Calculated properties

MgZnSSe (R3m), -1.6% biaxial strain in the (10-10) plane / r2SCAN meta-GGA / volume: 22.3 Å³ per atom
TaZn2 (Immm), on the lattice of TaPd2 / rVV10 / DOS near E_F (about ±0.2 eV): 0.983 states/eV per atom / mean magnitude of the group velocity on the Fermi surface: 3.184 10⁵ m/s